DFT results

We ran rev-vdW-DF2 on the reaction Al(N(CH3)2)(Me-amd)* → Al(N(CH3)2)* + Me-amd* on Al/Ir-terminated IrAl(110) (Me-amd: N,N'-dimethylacetamidinate) (remark: this method puts whole depositions too far uphill) and found that its ΔrE for separately adsorbed species is 0.43 eV.

We ran B2GP-PLYP-D3(BJ)//ωB97X-D3(BJ) on gaseous PH2(OH) (name: hydroxyphosphine) (remark: not checked against measurements) and found that its IP_vert is 9.90 eV and its adiabatic IE is 9.05 eV.

When substitutional ruthenium on the beryllium site in α-beryllium monoxide is calculated with HSE06 (remark: a charge may not be stable; a further charge may be stable; the carriers may be the host's own), the most positive thermodynamically stable charge state is 3 e.

When an O atom (neighbours Ga at 1.85 Å (which has 3 O), Zn at 2.00 Å (4 O), Zn at 2.12 Å (5 O), In at 2.26 Å (6 O); 3.03 Å from the defect) at an O vacancy (charge +1; the missing O was bonded to 2 In, 1 Ga and 1 Zn; nearest metals Ga at 1.9 Å, In at 2.1 Å, Zn at 2.5 Å, In at 2.7 Å and Ga at 3.0 Å) in In-Ga-Zn oxide (amorphous, 1:1:2 metal atomic ratio) is calculated with r2SCAN (remark: not checked against measurements; a learned potential made the glass; this form is never the stable one in HSE06), the oxygen-17 isotropic hyperfine coupling (HFC) is -38.8 MHz, the oxygen-17 principal hyperfine parameter A of smallest magnitude is -30.4 MHz, the ¹⁷O hyperfine principal value (intermediate in magnitude) is -30.5 MHz and the ¹⁷O hyperfine tensor eigenvalue of greatest magnitude is -55.5 MHz.

We ran ωB97M-V//ωB97X-D3(BJ) on gaseous GeCl2(OCH2CF3) (name: dichloro(2,2,2-trifluoroethoxo)germanium) (remark: not checked against measurements) and found that its EA_ad is 3.96 eV.

When thermal ALD of Ir on Ir(111) from Ir(acetylacetonate)(CO)2, followed by H2O (doses: 10 Pa for 2 s then 100 Pa for 10 s, with 5 s purges, acac: acetylacetonate) is calculated with a mean-field microkinetic model on optB88-vdW//rev-vdW-DF2 (worse than guessing on published processes) (remark: this model missed its lab check; the model has no sink for the precursor's carbon, so any that stays limits growth; no sign that the precursor is stable), the T_max of the ALD window (temperature scan from 50 to 400 °C) is 325 °C.

We ran vdW-DF2 on NH2 on the Ru(0001) surface covered by one monolayer of H occupying fcc threefold hollows (coverage 0.99 per nm², intact) (remark: at best metastable, as a reacted form is lower in r2SCAN+rVV10; a bond of the surface opens) and found that its shortest N_ads–Ru_surf bond distance is 2.16 Å.

We ran RPBE//rev-vdW-DF2 on the reaction RuH2(PF3)4(g) + SiCl4(g) + H2(g) → RuSi(s) + 4 PF3(g) + 4 HCl(g) (remark: this method missed its lab check, putting depositions too far uphill) and found that its ΔE_elec of reaction is 3.20 eV, its ΔG at 200 °C with each gas at 1 bar is -0.76 eV, its ΔG at 300 °C with each gas at 1 bar is -1.53 eV and its ΔG at 400 °C with each gas at 1 bar is -2.28 eV.